First-principles data

magnesium and tin co-doped GaN, rocksalt phase, at 8.33% and 8.33% of the cation sites, respectively, zero external stress, random alloy modelled by one Ga40Mg4Sn4N48 SQS | DFT (LDA) (remark: the same calculation in r2SCAN+rVV10 missed its lab check) | energy referenced to the wurtzite polymorph: 696.9 meV per formula unit
HfC (hafnium carbide) in #225, rhodium substituting for carbon | DFT (r2SCAN) (remark: not checked against measurements) | heat of solution of rhodium (references: bulk Rh, diamond-phase carbon): 4.91 eV
monoclinic HfO2 in P21/c, Sc on Hf's site next to interstitial Cu, net spin 1 μB at charge +1 and 0 μB at charge 0 | DD-r2SCAN (remark: such values missed their lab check) | vertical emission energy for recombination of a conduction band electron with the defect in charge state +1: 1.71 eV | vertical absorption energy for exciting an electron from the defect at charge 0 to the conduction band: 4.87 eV
2H-aluminum nitride, boron-oxygen pair (B_Al–O_N), charge 0, spin 1/2, about Cs symmetry, nucleus: Al with 4 N at 1.87 to 1.92 Å, 3.09 Å from the atom with the most spin, mean of 2 alike | hybrid DFT (HSE06) (remark: the sign means little, as η is near 1) | ²⁷Al quadrupolar coupling constant: -2.40 MHz | η: 0.94
substitutional Zr at the Si site 5.4 Å below the Sc-terminated ScSi(010) surface, c shortest, b longest axis (c < a < b) | BEEF-vdW on rescaled rev-vdW-DF2 geometries (remark: the same calculation in rev-vdW-DF2 missed its lab check on pure metals; run without spin, though it may be magnetic) | substitution energy of Zr for Si relative to bulk Zr and bulk Si: 3.67 eV
ZrSi2 (zirconium disilicide) in #63, carbon trapped by the zirconium vacancy, 3 Si and 1 Zr around the carbon atom | RPBE on rescaled r2SCAN geometries (remark: not checked against measurements) | interstitial C–vacancy binding energy without zero-point correction (positive = attractive): 1.10 eV | E_b(C–vacancy) for interstitial C (positive = bound, incl. r²SCAN ZPE): 1.11 eV
single-silanol-terminated (101) surface of α-cristobalite SiO2 with a hydroxyl density of 4.9 nm⁻², etch step (*O)3SiBr + HF(g) + H2O(g) → (*O)3SiF + HBr(g) + H2O(g) (HF replacing Br, with H2O as the proton's relay), lateral cell size: 1.63 nm² | HSE06-D3(BJ)//r2SCAN+rVV10 with a CCSD(T) cluster correction (remark: r2SCAN+rVV10 missed its lab check on barriers; a higher saddle may lie on the way; a lower path may exist; the saddle covers only part of the step) | energy barrier for the back reaction from the adsorbed product complex: 1.47 eV
bare Co(0001), ordered monolayer of the phosphonic acid C6H6F9O3P (R-PO(OH)2 → RPO3H* + ½ H2, R = 1H,1H,2H,2H-perfluorohexyl), 2.72 molecules per nm², 1 per cell | BEEF-vdW on rev-vdW-DF2 geometries (remark: not checked against measurements) | ΔE_rxn per molecule (vs uncoated surface + gas, negative if favourable): -1.48 eV | surface work function prior to functionalisation: 5.14 eV
the reaction Ni(Me-amd)2* → Ni(CH3NC(CH3)NCH2)(Me-amd)* + H* on Al/Ni-terminated NiAl(110) precovered with 5.5 C2H5 per nm², 1.64 nm² cell, Me-amd: N,N'-dimethylacetamidinate | harmonic transition-state theory on RPBE//rev-vdW-DF2 (remark: the layer rearranges into a lower form than its reference; the barrier may be far too high, as the path may not begin at the reactant's lowest pose; counts from the reactant's rearranged layer; the top may be too high, as its layer is in a higher form than the reactant's; the search may have missed a lower arrangement of the layer; getting through the layer probably has a higher barrier; may be too fast, as any rise to the separated fragments isn't counted; the reactant is unbound in this method, so this means little) | log10 k_f(200 °C) in s⁻¹: -42.1 | log10 k_f(300 °C) in s⁻¹: -33.3 | log10 k_f(400 °C) in s⁻¹: -27.2
bixbyite In2O3 in Ia-3, F on O's site next to a vacancy of In, on the In site with 6 O neighbours at a mean 2.19 Å, net spin 1 μB at charge +1 and 0 μB at charge 0 | DD-r2SCAN (remark: one charge is never the lowest (negative U)) | (+1/0) charge transition level above the VBM: 2.33 eV | donor ionization energy (+1/0): 1.19 eV
HfI4(g) + 4/3 Si3H8(g) → HfSi2(s) + 2 SiI2(g) + 16/3 H2(g) | r2SCAN+rVV10//rev-vdW-DF2 (remark: this method missed its lab check, putting depositions too far uphill) | electronic energy of reaction: 3.30 eV | thermodynamic driving force as ΔG of reaction at 200 °C, each gas at 1 bar: 0.37 eV | thermodynamic driving force as ΔG of reaction at 300 °C, each gas at 1 bar: -0.17 eV | thermodynamic driving force as ΔG of reaction at 400 °C, each gas at 1 bar: -0.72 eV
bare Pd(111) surface, N atom (in H6NSi3; bonded to 3 Si, and to Pd of the surface) of reacted trisilylamine (split into H6NSi3 (on Pd) and 3 × H (on Pd)), coverage = 0.95/nm2 | r2SCAN ΔSCF on r2SCAN+rVV10 geometries (remark: its lab check passed, but had no case like this; other products may be lower) | binding energy of the N 1s photoemission line (zero at the Fermi level, calibrated using one measured line): 397.01 eV
amorphous In-Ga-Zn oxide (In:Ga:Zn = 2:1:3), Ga atom (bonded to 4 O; 3.05 Å from the defect) at interstitial H (charge +1; as a hydroxyl; nearest metals In at 2.7 Å, In at 2.8 Å, Zn at 2.8 Å, Zn at 2.8 Å and Ga at 3.1 Å) | DFT (r2SCAN) (remark: such values missed their lab check; a learned potential made the glass; includes a lasting rearrangement of the glass; the sign means little, as η is near 1) | NQCC C_Q for Ga-71: 12.7 MHz | quadrupole asymmetry parameter η: 0.95
hydroxylated α-Al2O3(0001), with 15.3 bridging OH per nm², reaction O-SiH(NMe2)2* + H2O → O-SiH(NMe2)(OH)* + HNMe2 (co-reactant's ligand exchange; following O-H* + SiH(NMe2)3 → O-SiH(NMe2)2* + HNMe2; the grafted Si is bonded to one O of the surface), computational cell spanning 1.37 nm^2 | r2SCAN+rVV10 | energy of the slab's highest occupied state with respect to vacuum after reaction and desorption of any gaseous byproduct: -5.48 eV | slab ε_LUMO referenced to the vacuum level (after the step, any evolved gas removed): -0.79 eV | outward dipole of the supercell after the reaction and removal of any gaseous by-product, minus that of the pre-reaction surface: -0.33 e Å
the aqueous cleavage of the Si-O bond of SiF2-O in the ring SiF2O(SiH2O) (a cluster model of strained SiO2) by HF with H3O⁺, 3 further explicit waters, etchant at 1 mol/L, its parts already together, associative path | r2SCAN-D4/SMD//B3LYP-D4 (remark: this method missed its lab check; the change with temperature is unreliable; rough, as its top isn't a saddle) | log10 of the reaction rate per bond in 1/s from the Eyring equation at 80 °C with the preassociated etchant complex at 1 M: 6.8
polar orthorhombic (Pca21) HfO2 with La on 6.25% of the cation sites and W on 3.12% of the cation sites, stress-free, one quasi-random Hf29La2WO64 cell | hybrid DFT (HSE06) (remark: not checked against measurements) | unit-cell edge length a: 5.284 Å | b lattice parameter: 5.076 Å | cell parameter c: 5.099 Å
Rh atom inserted into amorphous Ta3N5, charge: +3, configurational average over supercells | HSE06 on r2SCAN geometries (remark: not checked against measurements; a learned potential made the glass; charge or spin leaves the guest in some cells; a lower path may be missing) | E_m for migration 10 Å away from the lowest-energy site: 3.03 eV
aqueous cleavage of the Si-O bond of Si(CH=CH2)(CH3)2-OSiH3 (a cluster model of a silylated oxide or low-k film) by HF with H3O⁺, direct mechanism with no adduct intermediate, 3 additional explicit waters, preformed etchant complex at 1 mol/L | ωB97M-V/SMD//B3LYP-D4 (remark: this method missed its lab check) | E_el(reactant complex) − E_el(separated reactants): -36.3 kJ mol⁻¹ | E_rel(TS) vs. separated reactants, Si-F forming, Si-O breaking, 3 H transferred: 17.3 kJ mol⁻¹ | electronic energy of the exit-channel complex relative to the separated-reactant asymptote: -52.7 kJ mol⁻¹
W(110), with half a layer of O in threefold hollows (2×1), after adsorbing 14.2 F per nm², 1.13 nm² cell | r2SCAN+rVV10 (remark: a rebuilt layer, which a real surface needn't reach; from a provisional projection) | average ICOHP of the intact W–O back bonds before surface modification (lifted surface W bonded to 5 added F): -4.43 eV | ⟨ICOHP⟩ of intact W–O back bonds after modification (lifted surface W carrying 5 added F): -6.67 eV
reaction Rh(EtCp)(cod)* + O* → Rh(cyclo[CH2CH2CHCHCH2CHCHCH])(EtCp)* + OH* on Rh(100), cod: 1,5-cyclooctadiene | optB88-vdW//rev-vdW-DF2 (remark: this method puts whole depositions too far uphill; an adsorbed state has a lower form, perhaps behind a barrier; a bond is so stretched that an adsorbate may be little more than its pieces) | reaction energy relative to isolated adsorbed species, without coadsorbate interactions: -1.82 eV
gaseous SeMe(OtBu), name: (tert-butoxo)(methyl)selenium | ωB97X-D3(BJ) | Se–C distance (center to ligand): 1.928 Å | Se–O interatomic distance: 1.793 Å | ∠C–Se–O: 98 °
decomposition of SiH3CH3* to SiH2CH3* + H* over silicon-terminated CoSi2(111) with preadsorbed chlorine (9.9 atoms/nm²), periodic surface cell of 1.12 square nanometres | rev-vdW-DF2 (remark: this method missed its lab check on clean surfaces' barriers; the layer has a lower arrangement that the search missed; the surface itself rearranges; the layer rearranges into a higher form than its reference, and a lower one may exist; may include a further rebuilding of the surface) | transition-state energy relative to the gas-phase reactant: 2.07 eV
gas-phase ligand exchange Ti(CH3)2Cp2 + AlCl3 → Ti(CH3)2CpCl + AlCpCl2 | r2SCAN-D4//ωB97X-D3(BJ) (remark: not checked against measurements) | ΔH_rxn at 298 K: 19.1 kJ mol⁻¹
amorphous Ga-Zn oxide (Ga:Zn = 1:1), O atom (bonded to 2 Ga and 1 Zn at 1.82 to 2.04 Å), defect-free, quenched sample 7 | LAK on r2SCAN geometries (remark: such values missed their lab check; a learned potential made the glass; the sign means little, as η is near 1) | ¹⁷O C_Q: 5.24 MHz
BiSbTe3 in #10, strontium substituting for antimony, atomically ordered alloy, each species in equilibrium with its pure elemental phase | hybrid DFT (HSE06) (remark: an unsure finite-size correction; not checked against measurements) | formation energy (E_F = E_g/2): -3.21 eV | equilibrium charge state for a mid-gap Fermi level: -1 e | charge-state -1 formation energy (E_F at the VB maximum): -2.89 eV
amorphous In-Zn-O with In:Zn = 1:1, O atom (bonded to 2 In and 2 Zn; 3.17 Å from the defect) at interstitial H (charge -1; as H on metal; nearest metals Zn at 1.6 Å, In at 2.0 Å, In at 2.7 Å, Zn at 2.7 Å and Zn at 2.8 Å) | LAK on r2SCAN geometries (remark: such values missed their lab check; a learned potential made the glass; usually not the lowest form at this charge; includes a lasting rearrangement of the glass) | ¹⁷O C_Q: -2.14 MHz
InGaZnO4 (IGZO) in #10, nitrogen-silicon pair (N_O–Si_Ga), ordered cation arrangement, at the O site with 2 Ga and 2 Zn nearest neighbours, mean distance 2.03 Å, net magnetization 0 μB in charge state +2 and 1 μB in charge state +1, metastable structure in charge state +2 | HISS (remark: this method missed its lab check) | (+2/+1) charge transition level above the VBM: 0.44 eV | (+2/+1) charge transition level below the CBM: 3.60 eV
W replacing Co at the coincident-site interface formed by Si-terminated CoSi2(111) and Ta-terminated WC-type TaN(0001), solute coverage 1 atom per 0.86 nm², 7:12 coincidence cell, 10.9° rotation, TaN strained -2.2% and -2.2% | RPBE (remark: the same calculation in r2SCAN missed its lab check; an idealized interface, with no sites tried inside the TaN; the conductor would break within itself first) | Rice-Wang strengthening energy per solute atom (positive = strengthening, negative = embrittling), solute remaining on the CoSi2 surface: 1.15 eV
isolated slab of 10 cation layers cleaved from bulk α-Ga2O3 (corundum, R-3c) along the (10-10) plane, indexing cell 5.0 Å × 5.0 Å × 13.4 Å, HF uptake of 3 per 67 Å² per side | PBEsol on r2SCAN+rVV10 geometries (remark: not checked against measurements; sensitive to the arrangement of H) | absolute vacuum-level difference between the two surfaces: 0.00 eV
lone Mo adatom on an octahedrally coordinated (1T) SnS2 monolayer | r2SCAN+rVV10 | saddle-point height over the outermost atom of the clean surface, lowest-energy hopping path: 0.01 Å | magnitude of the adatom's Hirshfeld spin moment at the transition state of the lowest-barrier hop: 1.77 μB
free-standing (101) slab of tetragonal (P42/nmc) Hf0.5Zr0.5O2 with 6 cation layers, indexed on a 3.6 × 3.6 × 5.2 Å cell, Hf and Zr in alternate planes, bare, doped with 1 Y for Hf and 1 interstitial H per 45 Å² cell, dopants in the second cation layer | r2SCAN on r2SCAN+rVV10 geometries (remark: the same calculation in r2SCAN+rVV10 missed its lab check; the doped film is only metastable; the doped film is only metastable with the dopants in the middle) | E_seg (vs. film center, negative = favorable): -0.542 eV per Y
isolated Pd adatom at the B-type step (triangular microfacet) on Ag(111) | r2SCAN+rVV10 | ΔE(terrace → step foot): -0.841 eV